Task: estimate the r2SCAN meta-GGA result for LuCr2Si2 (I4/mmm).
Answer: DOS at EF 0.43 per eV per atom

Task: estimate the r2SCAN meta-GGA result for Ir3Te4S2 (C2/m).
Answer: DOS at EF 0.17 per eV per atom

Q: What does r²SCAN+rVV10 give for Sr2InAs2 (Cmc21)?
A: The DOS at EF is 0.25 per eV per atom.

Task: estimate the r2SCAN meta-GGA result for MgAg2Ga3 (Pmc21).
Answer: DOS at EF 0.30 per eV per atom